Computed values

* Ag₈PbCd₁₅Ga₈S₃₂ (space group P1): r2SCANh heat of formation -0.7 eV per atom
* GdCu₂Zn (space group P6₃/mmc): r²SCAN heat of formation -0.2 eV per atom
* Pd₂S₃ (space group Pmmn): r²SCAN heat of formation -0.3 eV per atom
* Hf₆Zn₆N (space group Fd3̄m): r2SCAN+rVV10 heat of formation -0.6 eV per atom
* YB₂C₂ (space group P4/mbm): PBEsol heat of formation -0.5 eV per atom
* La2Zn5In (space group Amm2): r²SCAN heat of formation -0.4 eV per atom
* Sr3Ni4Ge4 (space group Immm): r²SCAN heat of formation -0.5 eV per atom
* CaDyZn₁₇ (space group R3m): r²SCAN heat of formation -0.2 eV per atom
* InAsO₃ (space group R3m): r²SCAN heat of formation -1.5 eV per atom
* CaMg₆Ga₂ (space group C2/m): r²SCAN heat of formation -0.1 eV per atom
* Sc₂Ni₂Sn (space group P4/mbm): r2SCAN+rVV10 heat of formation -0.6 eV per atom
* pyrite-type CdS2 (space group Pa-3): r2SCAN+rVV10 heat of formation -0.5 eV per atom
* Cs2SnO3 (space group Cmcm): r²SCAN heat of formation -1.8 eV per atom
* caledonite (Pb₅Cu₂(CO₃)(SO₄)₃(OH)₆): r²SCAN heat of formation -1.3 eV per atom
* Si₂Se (space group Cmcm): r²SCAN heat of formation -0.2 eV per atom
* LaFe₂Ge₂ (space group I4/mmm): PBEsol heat of formation -0.5 eV per atom
* MnNi₄Al₃ (space group R3̄m): r²SCAN heat of formation -0.6 eV per atom
* Lu₇ScW₈O₃₂ (space group C2): r2SCAN+U heat of formation -2.9 eV per atom
* LaHfPt (space group I4/mmm): r²SCAN heat of formation -0.8 eV per atom
* CsLuMgTe₃ (space group Cmcm): r²SCAN heat of formation -1.4 eV per atom
* Sr₃Cu₂O₅ (space group Immm): r²SCAN heat of formation -2.2 eV per atom
* KLiTiO₃ (space group Cmcm): r²SCAN heat of formation -2.8 eV per atom
* Y2OBr2 (space group P-3m1): r2SCAN+rVV10 heat of formation -2.4 eV per atom
* Ti₈C₄O₃ (space group C2/m): r²SCAN heat of formation -1.7 eV per atom
* Ba2ZnN2 (space group I4/mmm): r²SCAN heat of formation -0.6 eV per atom
* InAlSe₃ (space group P6₁): r²SCAN heat of formation -0.9 eV per atom
* BaAu₂GeSe₄ (space group C222₁): r2SCAN+rVV10 heat of formation -0.8 eV per atom
* Rh₇MoSe₃₆Cl₂₄ (space group P1): r2SCAN+rVV10 heat of formation -0.5 eV per atom
* Mn₂GeSe₄ (space group Pnma): r2SCAN+rVV10 heat of formation -0.7 eV per atom
* MnRh₂Te₄ (space group C2/m): r2SCAN+rVV10 heat of formation -0.4 eV per atom
* Cu15Hg8ReSi8Te24S8 (space group P1): r2SCAN+rVV10 heat of formation -0.1 eV per atom
* LiInGeSe₄ (space group I4̄), NM calculation: r2SCAN+rVV10 heat of formation -0.7 eV per atom